(110)-oriented LaSc$_{2}$In$_{3}$ surface (#123), slab thickness = 10.2 Å by optB88-vdW (remark: doubtful: it includes the strain energy of another functional's geometry) -> E$_{surf}$ 0.99 J m-2
Zr$_{6}$Al$_{2}$InN$_{3}$ (#63) by vdW-DF-cx -> mean density of states in a window of roughly ±0.4 eV centred on E$_{F}$ 0.384 states/eV per atom
K$_{2}$NbRuO$_{6}$ (#225), N$_\text{O}$ defect, on 1 of 24 sublattice sites by r2SCAN+SOC -> mean density of states in a window of roughly ±0.4 eV centred on E$_{F}$ 0.420 states/eV per atom
Mg$_{4}$AuO$_{5}$ (#87) by DFT (r2SCAN) -> lattice parameter a 6.951 Å, unit cell dimension c 4.217 Å, D$_{calc}$ 6.098 g/cm^3, nearest-neighbor distance averaged over all atoms 2.058 Å, mean bond length at the Au site for 6-fold coordination 2.307 Å
Cu2MoBr6 (R-3), sheet, 2 layers by rVV10 -> net magnetization 0.22 μB/atom
(001)-oriented CdZnGe$_{2}$O$_{6}$ surface (#15), slab thickness = 10.6 Å by BEEF-vdW -> calculated energy gap 1.77 eV
La3Ag4Sn2Ge2 (C2/m) by DFT (PBEsol) (remark: doubtful: it relaxed to a cell whose proportions differ from the given one's by over 8%; without LO-TO splitting) -> highest phonon wavenumber at q = 0 (without LO–TO splitting) 206 cm⁻¹
(001)-oriented La$_{2}$Pd$_{2}$Au$_{3}$ surface (#12), slab thickness = 20.1 Å by SOGGA -> mean density of states in a window of roughly ±0.2 eV centred on E$_{F}$ 0.472 states/eV per atom
Hf2Se3Te (C2/m), neutral Se vacancy (site 2 of 3), 24-atom cell, from the pure elements by DFT (r2SCAN) (remark: doubtful: it includes the strain energy of another functional's geometry) -> formation energy E$_{f}$ 4.27 eV
ZrTiSn$_{2}$S$_{8}$ (#10), Sb$_\text{S}$ defect (next to 2 Sn and 1 Zr), on 1 of 16 sublattice sites by rVV10 -> mean density of states in a window of roughly ±0.4 eV centred on E$_{F}$ 0.253 states/eV per atom
ZrPbO4 (I41md) by DFT (PBEsol) -> formation enthalpy -2.17 eV atom⁻¹
(010)-oriented Cs$_{2}$SnZn$_{2}$Te$_{4}$ surface (#12), slab thickness = 9.0 Å by vdW-DF3-opt1 (remark: doubtful: it includes the strain energy of another functional's geometry) -> E$_{surf}$ 0.34 J m-2
SrMg$_{4}$Zn (#51), neutral V$_\text{Sr}$ defect, 48 atoms per supercell by BEEF-vdW -> mean density of states in a window of roughly ±0.4 eV centred on E$_{F}$ 0.499 states/eV per atom
Ca3FeN3 (Cmcm) by hybrid DFT (HSE06) (remark: doubtful: it includes the strain energy of another functional's geometry) -> formation enthalpy -0.73 eV atom⁻¹
(110)-oriented ScZrPtPd surface (#216), slab thickness = 7.0 Å by DFT (r2SCAN) -> nearest-neighbor distance averaged over all atoms 2.762 Å, separation of the film's two opposite outermost atomic planes 4.861 Å, shortest interatomic contact 2.646 Å
(001)-oriented NbRh$_{8}$ surface (#139), slab thickness = 7.6 Å by DFT (PBEsol) -> WF 4.94 eV
Ta2W3S10 (Cm) by r2SCAN+D3(BJ) -> lattice parameter a 12.29 Å, unit cell dimension b 3.239 Å, unit cell dimension c 14.44 Å, D$_{calc}$ 7.425 g/cm^3, nearest-neighbor distance averaged over all atoms 2.414 Å, β angle of the conventional unit cell 106.1 °
Bi2Ge3O9 (P63/m), P substituting for O (next to 1 Ge), 1 in 18 by DFT (r2SCAN) -> lattice parameter a 7.119 Å, unit cell dimension c 10.19 Å, d$_{avg}$ (doped site to nearest atom) 2.249 Å, change in cell volume per atom 5.653 %
Mg2PtSn (P4/mmm), Cu substituting for Pt, 1 in 8 by hybrid DFT (HSE06) (remark: doubtful: it includes the strain energy of another functional's geometry) -> ΔE$_{sub}$ 1.79 eV
(100)-oriented AuSn surface (#62), slab thickness = 8.7 Å by HISS -> WF 4.50 eV
Ca$_{2}$Cu$_{4}$GeAs$_{3}$ (#21), P$_\text{As}$ defect (4-fold site), on 1 of 9 sublattice sites by hybrid DFT (HSE06) -> mean density of states in a window of roughly ±0.4 eV centred on E$_{F}$ 0.217 states/eV per atom
Rb3TaS2Se2 (Fmm2), neutral Xe interstitial, 32-atom cell, from the pure elements by DFT (PBEsol) -> formation energy E$_{f}$ 1.73 eV
Pd$_{3}$Au$_{8}$ (#12) by PET-MAD-S 1.6 (machine-learned potential) -> lowest ω$_{opt}$(Γ) (< 0 if imaginary) 42.01 cm⁻¹
HfZrTi$_{2}$S$_{8}$ (#12), 2D slab, 1L nanosheet by r2SCAN+D3(BJ) -> cleavage energy 0.38 J m-2
PtAu$_{5}$Zn$_{2}$ (#166), distant pair by MACE-MPA-0 (machine-learned potential) -> binding energy E$_{b}$ of the defect pair (negative for attraction) -0.022 eV
Cu4Al (P-3m1) by DFT (PBEsol) -> formation enthalpy -0.02 eV atom⁻¹
(001)-oriented Bi$_{2}$O$_{2}$Se surface (#15), slab thickness = 11.5 Å by DFT (r2SCAN) -> E$_{surf}$ 0.43 J m-2
MoAl$_{2}$ (#63) by PET-MAD-S 1.6 (machine-learned potential) -> VRH shear modulus G 118.6 GPa, isotropic Young's modulus in the Voigt–Reuss–Hill (VRH) scheme 280.0 GPa, ν$_{VRH}$ 0.181, v$_{L}$ (polycrystal) 7.423 km s⁻¹, shear sound speed (polycrystalline) 4.634 km s⁻¹, Debye temperature from elastic constants 616.0 K
Nb$_{2}$W$_{2}$S$_{7}$Te (#156), Ta$_\text{W}$ defect (site 2 of 2), on 1 of 6 sublattice sites by MS0 -> mean density of states in a window of roughly ±0.4 eV centred on E$_{F}$ 0.494 states/eV per atom
ScHf$_{4}$Zn$_{5}$ (#123) by OFR2 -> calculated energy gap 0.00 eV
(110)-oriented Y$_{2}$IrNi surface (#225), slab thickness = 4.8 Å by BLYP -> WF 2.05 eV
CaBi$_{2}$ZrO$_{6}$ (#146), neutral Ca$_\text{i}$ defect, 30 atoms per supercell by DD-r2SCANH+SOC -> calculated largest eigenvalue gap in the neighborhood of the Fermi level 2.568 eV, calculated occupied-unoccupied gap 2.568 eV